compound  symmetry  system  functional  remark  result
Σ79 (11 1 6)[11-2] symmetric tilt grain boundary in bcc Mo  -  -  LAK + Landauer transport  the same calculation in r2SCAN missed its lab check  RA product 0.878 fΩ m²; average probability of electron reflection 50.5 %; Landauer–Büttiker conductance per unit area 0.5750 ×10¹⁵ S/m²
gas-phase dissociative electron attachment e⁻ + WOF4(NHMe2) → WOF3(NHMe2)⁻ + F  -  -  PBE0-D3(BJ)//ωB97X-D3(BJ)  not checked against measurements; a ground state's spin is unsure  thermochemical threshold at 0 K 4.28 eV
diamond cubic Si  Fd-3m  Co_Si center, defect charge +1, carrier-phonon scattering not included  PBEsol (partly with r2SCAN force constants) + T-matrix and Boltzmann transport  the same calculation in r2SCAN missed its lab check on dopants that give free carriers; from a small supercell, whose images affect the defect strongly; sensitive to a small gap between the defect's levels  n_defect for a 10% reduction in κ_L at 300 K 7.5e+18 cm^-3; n_defect for a 50% reduction in κ_L at 300 K 1.5e+20 cm^-3
rearranged form of amorphous InGaZnO4 with OH  -  recoil ejection of OH from the surface, kick along the outward normal to the group OH as a whole, which has 1 O-Ga bond to the surface and whose O lies 1.33 Å below the highest atom, 1.16 nm² cell at 0 K  PBEsol on r2SCAN geometries  not checked against measurements; a learned potential made the glass  unrelaxed removal energy of neutral OH (all atoms fixed) 4.79 eV
bare W(110)  -  reaction [C6H13S]* + HfCl4 → Cl* + [C6H13S]HfCl3 at a full inhibitor layer of hexanethiol (bound by HexSH → C6H13S* + ½ H2; 6.1 per nm²), less one molecule per cell,, 1.48 nm² cell, gas at 10 Pa  transition-state theory on r2SCAN+rVV10  not checked against measurements; from a constrained structure, not a true saddle; the reference layer relaxed to a lower form; the top may be a constrained point on the way into the layer; with estimated vibrations  log10 A (s⁻¹), reaction from the adsorbed state, 250 °C 12.1; log10 of the surface reaction rate constant relative to the adsorbed state, k in s⁻¹, T = 250 °C -6.6
freestanding (011)-oriented monoclinic HfO2 (P21/c) thin film with a thickness of 8 cation layers  -  surface excess of 3 O per 37 Å² on each side, as peroxo species  one-shot HSE06 on r2SCAN+rVV10 orbitals and geometries  not checked against measurements  surface energy σ (mean of both faces, relative to the crystal and free O2 at 0 K) 2.61 J/m²; relative energy (references: bulk monoclinic P21/c and free O2, 0 K) 759.4 meV per cation; peroxide formation energy per added O, referenced to the clean slab and O2 (negative = exothermic) 0.773 eV; change in ionization potential relative to the bare film (from the bulk VBM, averaged over both surfaces) 1.99 eV
α-quartz SiO2  -  Hf_Si-V_O complex, net spin moment: 0 μB for charge 0, 1 μB for charge -1  HSE06 hybrid DFT  the same atoms are lower as another defect; such values missed their lab check  emission FWHM at 0 K for hole capture in charge state -1 0.60 eV
elementary step C2H6_ad → 2 CH3_ad on Al-terminated RuAl(100)  -  -  rev-vdW-DF2  not checked against measurements  reaction energy for separately adsorbed reactants and products -0.29 eV
homogeneous gas reaction WOF4 + SiH4 → W(SiH3)(OH)F4 (addition route)  -  -  ωB97X-D3(BJ)  -  reaction entropy ΔS_r (298 K, 1 bar) -120.3 J/(mol K); ZPE contribution to the enthalpy of reaction 11.9 kJ mol⁻¹
4H-SiC  -  Rh_Si center, ground-state configuration in each charge state  HSE06 hybrid DFT  not checked against measurements  lowest of the three principal elastic dipole components, charge -1, Fermi level pinned to the VBM (positive = lattice dilation) 2.6 eV; elastic dipole P_mid (intermediate eigenvalue, positive for outward expansion of the crystal), charge -1, E_F = VBM 9.9 eV; maximum eigenvalue of the elastic dipole tensor P_ij for q = -1 and E_F = E_VBM (positive = expansive) 14.5 eV
zinc-blende ZnS(110), with one H2S for each top Zn, a third of them split into SH and H  -  band of the S-H stretch of SH bonded to Zn (mixed with the S-H stretch of SH2 bonded to Zn; the higher in wavenumber of 2 such; one mode per cell), 1.2 nm² cell  rev-vdW-DF2  -  harmonic frequency 2544 cm^-1
gas-phase dissociative electron attachment e⁻ + SnEt2Cl → SnEt2 + Cl⁻  -  -  r2SCAN-D4//ωB97X-D3(BJ)  not checked against measurements  thermochemical threshold at 0 K -0.29 eV
corundum (Al2O3)  -  Si_Al-V_O complex, charge -2, spin 1/2, about C1 symmetry, nucleus: Si with 1 O at 1.90 Å, part of the defect and with the most spin  r2SCAN on HSE06 geometries  the isotropic part lacks core polarization  A_iso(²⁹Si) -821 MHz; ²⁹Si anisotropic hyperfine parameter b (with A∥ = a + 2b) -74.0 MHz
As dangling bond, one As, one Ga and one In backbond, near the Al2O3/In0.5Ga0.5As(001) interface with As-terminated In0.5Ga0.5As  -  1.4 Å into the In0.5Ga0.5As from interface 2, the lower As-terminated (001) face of In0.5Ga0.5As against Al2O3, total charge 0, reaction: As• + NH3 → As-NH2 + H  r2SCAN meta-GGA  one path at one site in one model; the bonds that change differ from those named; the released atom ends up bonded, not free; the products have a lower arrangement; not checked against measurements  reverse reaction barrier 0.48 eV; ΔE = E_final − E_initial 0.43 eV
polar orthorhombic Hf0.5Zr0.5O2 (space group 29) with cation-site Sc at 6.25% and compensating O vacancies on 1.56% of the O sublattice  -  ε = +3% (biaxial), (001) film, Hf15Zr15Sc2O63 SQS supercell, uniform P reversal, oxygen moving across the cation planes via a Pbcm structure  DFT-LDA  the same calculation in r2SCAN+rVV10 missed its lab check; real films switch at far lower fields  intrinsic coercive field from the maximum slope of the switching path, forward 15.6 MV/cm; intrinsic coercive field from the maximum slope of the switching path, backward 15.2 MV/cm
antipolar o-Hf0.5Zr0.5O2 (Pbca) containing 6.25% Al and 3.12% Si on a cation basis plus compensating V_O on 1.56% of the O sublattice  -  fully relaxed, single Zr15Hf14Al2SiO63 SQS  DFT-LDA  not checked against measurements  computed E_gap (counting any defect levels) 3.61 eV
bixbyite In2O3  Ia-3  Ni_In center, charge 0, spin 1/2, on the In site with 6 O at a mean 2.18 Å, about Ci symmetry  DD-PBE0 on HSE06 geometries  -  total indium spin population 0.01 electrons; total nickel spin population 0.99 electrons; total oxygen spin population 0.00 electrons
cubic Ta  Im-3m  H atoms dispersed at random in the lattice interstices, 3.0 defects per 100 lattice sites  DFT (PBEsol)  -  typical d_NN(H–H) 4.31 Å; typical separation of H from its nearest Ta neighbour 1.90 Å; typical d_NN(Ta–Ta) 2.82 Å
Si dangling bond (three O back bonds) near the SiO2/Si(001) interface (model 2)  -  2.6 Å into the amorphous SiO2 from interface 1, total charge +1, reaction: Si-H + H on an anion → bare Si + H2  r2SCAN + transition-state theory with a kT/h prefactor  one path at one site in one model; the reactants have a lower arrangement; the same calculation in HSE06 missed its lab check  log10 of the ZPE-corrected forward rate constant in s⁻¹ at 125 °C 2.9; log10 of the ZPE-corrected forward rate constant in s⁻¹ at 400 °C 7.2
thermal ALD of Rh on Rh(111) using sequential pulses of CpRh(C2H4)2, CH3CH2I and H2  -  doses: 10 Pa for 2 s then 100 Pa for 10 s then 100 Pa for 10 s, with 5 s purges  a mean-field microkinetic model on r2SCAN+rVV10//rev-vdW-DF2 (worse than guessing on published processes)  this model missed its lab check; the model has no sink for the precursor's carbon, so any that stays limits growth; the slab's lower magnetic state isn't used; self-limited growth; the cycles swing, perhaps falsely, and their mean is taken  net Rh growth per cycle at 200 °C 0.21 atoms/nm²
8-formula-unit anatase TiO2 cell containing 2 Al_Ti and 1 oxygen vacancy (V_O)  -  lowest arrangement found, (101) film at +2% biaxial strain, space group P-1, the ideal anatase cell's axes  DFT (PBEsol)  the same calculation in PBEsol on the r2SCAN+rVV10 structure missed its lab check; for one orientation of the dopants  optical dielectric constant ε_opt (E ∥ a) 5.48; high-frequency relative permittivity ε_∞ in the b direction 5.36; c-axis electronic dielectric constant 5.44
hexagonal Ru  P63/mmc  H atoms dispersed at random in the lattice interstices, 6.2 defects per 100 lattice sites  DFT (PBEsol)  -  minimum H–H nearest-neighbor distance 2.20 Å; shortest H–Ru distance 1.90 Å; minimum Ru–Ru nearest-neighbor distance 2.57 Å
pristine CoSi2(111) terminated by a complete Si–Co–Si triple layer  -  Cl atom (bonded to Si and Co of the surface) of reacted WCl5 (split into Cl2W (on Co and Si), 2 × Cl (on Si) and Cl (on Co and Si)), at a coverage of 0.91/nm²  PBEsol ΔSCF on r2SCAN+rVV10 geometries  not checked against measurements; other products may be lower  Cl 2p3/2 binding energy shift relative to Cl bonded to H in gas-phase HCl (work function of the adsorbate-free surface added) -3.48 eV
gas-phase ion-pair formation e⁻ + Si(OMe)3(OEt) → Si(OMe)3⁺ + OEt⁻ + e⁻  -  -  r2SCAN-D4//ωB97X-D3(BJ)  not checked against measurements  thermochemical threshold at 0 K 9.66 eV
gas-phase reaction Ti(NMe2)3(NC4H8) → Ti(NMe2)3 + NC4H8  -  NC4H8: pyrrolidino  PBE0-D3(BJ)  -  Ti-L bond length in the reactant (L = leaving ligand, bound through N) 1.904 Å; total Wiberg-Mayer bond index to the leaving ligand 0.95; relaxed force constant of the cleaved bond, before cleavage 296 N/m; sum of Bader atomic charges over the leaving ligand in the reactant -0.53 e; bond snapping energy (electronic, unrelaxed fragments) 365 kJ mol⁻¹
gaseous AlCl3(NH3)  -  name: amminetrichloroaluminium  ωB97X-D3(BJ)  -  zero point energy (ZPE) 1.212 eV; ω_min (harmonic) 94 cm^-1; ω_max (harmonic) 3594 cm^-1
wurtzite CdSe  -  Al_i center  r2SCAN+rVV10 with HSE06 band edges  a lower state may be missing; the guest may have taken a host atom's site  zero-phonon line energy E_ZPL for capture of a hole by the defect with charge +1 0.83 eV; d_FC (hole capture, initial charge state +1) 1.08 eV
glassy Al2SiO5  -  one triplet O2 molecule  PBE0-D3(BJ) on r2SCAN+rVV10 geometries  not checked against measurements; a learned potential made the glass; the search can miss sites where the gas takes an electron or reacts; in some cells counted from a lower form of the glass  solution energy at the most stable site (relative to the free gas, negative if bound, median of 5 cells) 0.25 eV
wurtzite GaN  P63mc  B on Ga's site next to interstitial N, charge +2, spin 1/2, about Cs symmetry, nucleus: B with 3 N at 1.45 to 1.47 Å, part of the defect, 1.45 Å from the atom with the most spin  r2SCAN on HSE06 geometries  -  ¹¹B nuclear quadrupole coupling eQV_zz/h 4.16 MHz; Voronoi spin population of the atom -0.010 electrons
two-atom system of uncharged H and In in free space  -  for the lowest state found, signed by the polarity of the indium end  scalar-relativistic r2SCAN  -  dipole at 0.05 Å internuclear separation -0.08 D; dipole at 0.07 Å internuclear separation -0.05 D; dipole at 0.1 Å internuclear separation -0.03 D; dipole at 0.125 Å internuclear separation -0.04 D; dipole at 0.15 Å internuclear separation -0.04 D; dipole at 0.2 Å internuclear separation -0.04 D
tetragonal TiIr  -  r2SCAN-relaxed structure  HSE06 + Boltzmann transport with a constant mean free path  the same calculation in r2SCAN missed its lab check; the lattice has imaginary phonons at 295 K in one or more functionals; the mean Hall coefficient's sign depends on the scattering that is assumed  weak-field ordinary Hall coefficient at 295 K with the magnetic field along the a axis 0.250 ×10⁻¹⁰ m³/C; ordinary Hall coefficient R_0 in the low-field limit (T = 295 K, H ∥ c, negative for electrons) -2.60 ×10⁻¹⁰ m³/C; ordinary Hall effect (OHE) coefficient averaged over orientations at 295 K (weak field, negative for electrons) -0.700 ×10⁻¹⁰ m³/C
alpha-Si3N4  P31c  Se on N's site, on the 6c site with 3 Si neighbours at a mean 1.73 Å  DD-RSH-CAM  a charge may not be stable; the carriers may be the host's own; this method missed its lab check  lowest charge state that is stable -4 e